In2PAs in R3m, +3% biaxial strain in the (0001) plane, other dimensions held by GFN1-xTB (tight binding) => lowest ω_opt(Γ) (< 0 if imaginary) 26.38 1/cm
antiperovskite Mn3PtN in Pm-3m by revTPSS (remark: not the ground state) => average DOS within approximately ±0.2 eV of the Fermi level 0.761 states/eV per atom, spin polarisation near the Fermi level 33.34 %, largest atomic spin magnetic moment 3.189 Bohr magnetons
Y₄Ga₂N in I4/mmm, No. 139 by PET-MAD-S 1.6 (machine-learned potential) => stiffness matrix element C44 31.76 GPa, ν_H 0.260, longitudinal acoustic velocity (polycrystalline average) 5.051 km s⁻¹, polycrystalline transverse sound velocity 2.876 km s⁻¹, Debye temperature from elastic constants 332.6 K
BeZn₃S₂TeSe in Amm2, No. 38 by PET-OMat-S+D3(BJ) (machine-learned potential) => E_form -0.69 eV/atom
body-centered tetragonal zinc monoxide by PBEsol on HSE06 bands + SOC => orientation-averaged electron mobility at 300 K 361.3 cm²/Vs, electron mobility (⊥ c, 300 K) 335.9 cm²/Vs, electron mobility (∥ c, 300 K) 412.0 cm²/Vs; vs experimental value: ZnO (P63mc): electron mobility = 150 cm²/(V s) (in the basal plane); ZnO (wurtzite, P63mc): electron mobility = 200 cm²/(V s) (bulk), electron mobility = 170 cm²/(V s) (single crystal, along c, 300 K, Hall mobility)
ScSn₂TaO₆ in Amm2, No. 38 by PET-MAD-S 1.6+D3(BJ) (machine-learned potential) => lowest ω_opt(Γ) (< 0 if imaginary) 66.07 1/cm
Ba₄SSe₃ in P4/mmm, No. 123 by DFT (PBEsol) => Debye temperature from elastic constants 221.8 K
BaPb₂N₂ in P3̄m1, No. 164 by DFT (PBEsol) => calculated VBM–CBM gap 0.28 eV
BaPdO₃ in P6₃22, No. 182 by DFT-LDA (remark: doubtful: it includes the strain energy of another functional's geometry) => E_form -1.72 eV/atom
NbN in Cm, on the lattice of WN by MGGAC => average DOS within approximately ±0.2 eV of the Fermi level 0.255 states/eV per atom, average electron speed at the Fermi level 3.411 10⁵ m/s
AcCuOTe in P4/nmm, No. 129, +2% biaxial strain in the (001) plane by DFT (PBEsol) => average volume per atom 21.1 Å3/atom
BeZn₂SSe₂ in Imm2, No. 44 by DFT (r2SCAN) => lattice parameter a 3.796 Å, b-axis lattice constant 3.817 Å, cell parameter along the c axis 16.37 Å, ρ_calc 4.619 g/cm3, avg. NN distance r_NN 2.306 Å, mean Se–neighbor distance (4 nearest neighbors) 2.383 Å